Simulation summary

[DFT-PBE] NaCuO2 (C2/m): shortest distance between two atoms = 1.857 Å